Calculated properties

[HSE06 hybrid DFT] Ge-I, substitutional Y atom, μ_i = μ_i(pure element) for every species (remark: an unsure finite-size correction; a hybrid suits this metal reservoir poorly; not checked against measurements): defect formation enthalpy with the Fermi energy at midgap = 1.31 eV, favoured charge state with the Fermi energy at the middle of the band gap = -1 e, ΔE_f(q = -1) with the Fermi energy at the VBM = 1.69 eV
[r²SCAN with HSE06 band edges] ordered Hf0.5Zr0.5O2 in #65, substitutional Co on the Zr site, μ_i = μ_i(pure element) for every species (remark: not checked against measurements): defect formation enthalpy with the Fermi energy at midgap = 7.87 eV, favoured charge state with the Fermi energy at the middle of the band gap = -2 e
[r²SCAN with HSE06 band edges] bixbyite Y2O3, Si at an interstitial site, μ_i = μ_i(pure element) for every species (remark: a lower state may be missing; an unsure finite-size correction; not checked against measurements): defect formation enthalpy with the Fermi energy at midgap = 0.64 eV, favoured charge state with the Fermi energy at the middle of the band gap = 4 e
[HSE06 hybrid DFT] c-BN, substitutional P on the B site, μ_i = μ_i(pure element) for every species (remark: not checked against measurements): defect formation enthalpy with the Fermi energy at midgap = 6.20 eV, favoured charge state with the Fermi energy at the middle of the band gap = 2 e, ΔE_f(q = +2) with the Fermi energy at the VBM = 0.41 eV, ΔE_f(q = +1) with the Fermi energy at the VBM = 4.70 eV, ΔE_f(q = 0) with the Fermi energy at the VBM = 9.06 eV
[r²SCAN with HSE06 band edges] YAG (Al5Y3O12) in #230, substitutional As on the Y site, μ_i = μ_i(pure element) for every species (remark: not checked against measurements): defect formation enthalpy with the Fermi energy at midgap = 8.70 eV, favoured charge state with the Fermi energy at the middle of the band gap = 0.00 e
[r²SCAN+rVV10 with HSE06 band edges] wurtzite CdSe, Ti at an interstitial site, μ_i = μ_i(pure element) for every species (remark: a lower state may be missing; not checked against measurements): defect formation enthalpy with the Fermi energy at midgap = -0.19 eV, favoured charge state with the Fermi energy at the middle of the band gap = 2 e
[rev-vdW-DF2 with HSE06 band edges] α-SnO in #129, Pt at an interstitial site, μ_i = μ_i(pure element) for every species (remark: an unsure finite-size correction; a lower state may be missing; not checked against measurements): defect formation enthalpy with the Fermi energy at midgap = 2.03 eV, favoured charge state with the Fermi energy at the middle of the band gap = 0.00 e
[HSE06 hybrid DFT] ordered Ga0.125Al0.875N in #8, substitutional S on the N site, ordered alloy, 4-fold Al-coordinated 4b site, mean host bond length 1.89 Å, pure-element chemical potentials (remark: a lower state may be missing; not checked against measurements): defect formation enthalpy with the Fermi energy at midgap = 1.95 eV, favoured charge state with the Fermi energy at the middle of the band gap = 1 e, ΔE_f(q = +1) with the Fermi energy at the VBM = -0.67 eV, ΔE_f(q = 0) with the Fermi energy at the VBM = 4.50 eV